First-principles data

PtSSe (S-Pt-Se from the bottom) on SnS2 bilayer in AbC BcA stacking, sites lettered from the bottom, anions in capitals, strained to a common lattice by HSE06-D3(BJ) on r2SCAN+rVV10 geometries (remark: not checked against measurements; sensitive to the layer spacing, which this method didn't relax) → relative stacking energy (AbC AbC taken as zero) 13.58 meV per unit cell
amorphous Ga-Zn mixed oxide with a molar Ga-to-Zn ratio of 1:2, Zn atom (bonded to 5 O; to 4 O without the defect; 2.41 Å from the defect) at an O vacancy holding two H (charge +2; as one H on metal and a hydroxyl; the missing O was bonded to 4 Zn; nearest metals Zn at 1.8 Å, Zn at 1.9 Å, Zn at 2.1 Å, Zn at 2.4 Å and Zn at 3.4 Å) by DFT (r2SCAN) (remark: such values missed their lab check; a learned potential made the glass) → ⁶⁷Zn C_Q -15.2 MHz, η (EFG) 0.42
bare Ta(110) surface, C atom (in C2H4; bonded to H and C, and to 3 Ta of the surface) of reacted GaEt3 (split into C2H5Ga (on Ta), C2H5 (on Ta), C2H4 (on Ta) and H (on Ta)), coverage 0.81 per nm² by RPBE ΔSCF on r2SCAN+rVV10 geometries (remark: not checked against measurements; other products may be lower) → core-level C 1s binding-energy shift (relative to C bonded to 2 H, C and Ga in gaseous GaEt3, after adding the adsorbate-free surface's work function) -1.22 eV
one Hf atom on a free-standing octahedral (1T) HfS2 monolayer missing one S atom from the upper face and a nearest S atom from the lower face, where it lands, in a periodic sheet of 46 atoms by HSE06+rVV10 on r2SCAN+rVV10 geometries → ε_HOMO relative to E_vac on the atom's side -4.71 eV, LUMO level, with the atom-side vacuum level as zero -4.11 eV
amorphous Ga-Zn mixed oxide with a molar Ga-to-Zn ratio of 1:1, O atom (bonded to 1 Ga and 2 Zn; 2.69 Å from the defect) at an O vacancy holding two H (charge 0; as two H on metals; the missing O was bonded to 2 Ga and 1 Zn; nearest metals Ga at 1.7 Å, Ga at 2.0 Å, Zn at 2.4 Å, Zn at 3.0 Å and Zn at 3.3 Å) by DFT (r2SCAN) (remark: such values missed their lab check; a learned potential made the glass) → C_Q(¹⁷O) 5.28 MHz, η (EFG) 0.35
clean m-HfO2(-111), F atom (bonded to 2 Hf of the surface; F-surface Hf 2.04 to 2.53 Å) of the adsorbed product of the step WF5* → WF4* + F* (earlier: WF6 dissociates at its bond to F), coverage 0.76 per nm² by r2SCAN on r2SCAN+rVV10 geometries (remark: the product may have lower forms) → ground-state q_Bader(F) -0.76 e, final-state Bader charge of F, including the core-hole charge -0.01 e, screening electrons gained by the adsorbate with the core hole (Bader count, which overstates charge transfer) 0.24
the aqueous cleavage of the Si-Si bond of Si(SiH3)F2-SiH3 (a cluster model of silicon) by OH⁻, no further explicit waters, etchant at 1 mol/L, associative path by B3LYP-D4/C-PCM (remark: this method missed its lab check; with so few waters the barrier may be far off) → free energy difference at 25 °C between the two points that fix the ωB97M-V barrier (upper minus lower) 45.4 kJ/mol
crystalline InGaZnO4 (R3m) containing 7.7×10²⁰ cm⁻³ of substitutional Pb on 6.25% of the Zn positions, crystal with Ga and Zn in separate layers, periodic array of neutral dopants, at the undoped r2SCAN lattice, site symmetry m, no spin-orbit coupling by DFT (r2SCAN) (remark: not checked against measurements) → conduction band velocity renormalization v/v_undoped at the nominal Fermi level for one electron per dopant (corrected for Brillouin-zone folding) 0.89, spectral weight of the unfolded conduction band at the hypothetical E_F for n = N_dopant 88 %, site-projected CB weight on Pb (at the filling level for 1 electron/dopant) 2.0 %, contribution of the replaced host atom to the conduction band before doping, at the Fermi level for one electron per dopant 0.5 %